Calculated properties

[r²SCAN] monoclinic ScPO₄ (P2₁/c): density = 4.195 g cm⁻³, mean nearest-neighbour (NN) spacing = 1.736 Å, cell parameter a = 5.174 Å, lattice parameter b = 4.453 Å, cell parameter along the c axis = 5.056 Å, angle β between the conventional lattice vectors a and c = 108.0 deg [observed: ScPO4 (tetragonal, I41/amd): density 3.7 g/cm³]
[r²SCAN] orthorhombic Al₃PAs₂ (Imm2), -1.5% (001) biaxial strain: energy relative to the unstrained structure = 4.060 meV atom⁻¹, avg. in-plane stress (+ = tension) = -1.995 GPa
[r²SCAN] rhombohedral Ru₂GeO (R3m): atomic volume = 13.2 Å^3/atom
[r²SCAN] monoclinic hafnium zirconium titanium nitride Hf₂ZrTi₃N₆ (C2/m), pressurized to 9 GPa: frequency of the lowest Γ-point optical mode (negative values denote imaginary frequencies) = 95.56 cm-1
[PBEsol] In2GeBi2 (C2/m) (remark: doubtful): ΔHf = 0.09 eV per atom
[MGGAC] 1T-VSe₂ (P3̄m1), +2% axial strain in the [0001] direction: magnetic moment per atom = 0.36 μ_B/atom
[r²SCAN] rhombohedral In₄AlN₄Sb (R3m): density = 6.209 g cm⁻³, mean nearest-neighbour (NN) spacing = 2.145 Å, cell parameter a = 3.380 Å, cell parameter along the c axis = 53.84 Å, mean bond length between the N site and its 4 nearest neighbours = 2.096 Å
[HSE06] orthorhombic titanium germanide TiGe (Imm2), at the lattice parameters of SnGe (remark: doubtful): calculated band gap = 0.29 eV
[BEEF-vdW] Hg4Se3Te (Cm): atomic volume = 33.5 Å^3/atom
[r²SCAN] monoclinic SrTiP₂O₈ (C2/m): frequency of the lowest Γ-point optical mode (negative values denote imaginary frequencies) = 30.66 cm-1
[mBEEF] cubic Hf₄BN₃ (Pm3̄m): density of electronic states g(E) within roughly 0.2 eV on either side of the Fermi level = 0.264 states/eV per atom
[LDA] SeS3 (P1): atomic volume = 22.9 Å^3/atom
[PBEsol] monoclinic Nb-Ta-W compound Nb₄TaW (P2/m): density = 11.89 g cm⁻³, mean nearest-neighbour (NN) spacing = 2.798 Å, average distance from W to its 8 nearest neighbors = 2.802 Å, average distance from Ta to its 8 nearest neighbors = 2.802 Å
[PBEsol] tetragonal Zn₂GeSiN₄ (I4̄2m), -2% axial strain in the [001] direction: energy relative to the unstrained structure = 2.766 meV atom⁻¹, uniaxial tensile stress (negative in compression) = -3.780 GPa
[r²SCAN] SnSiO4 (I-4), at 2.5 GPa: cell parameter a = 4.975 Å, cell parameter along the c axis = 7.728 Å, density = 3.660 g cm⁻³, mean nearest-neighbour (NN) spacing = 1.675 Å, min. Sn–1NN distance = 1.936 Å, maximum distance from Sn to its first-shell neighbors = 1.936 Å
[PET-MAD-S 1.6 (machine-learned potential)] monoclinic Cd₂MgSeTe₂ (Cm): Voigt–Reuss–Hill shear modulus = 13.60 GPa, VRH Young's modulus = 36.65 GPa, νH = 0.348, speed of sound (longitudinal, polycrystalline) = 3.418 km s⁻¹, shear sound speed (polycrystalline) = 1.651 km s⁻¹, ΘD (elastic) = 173.4 K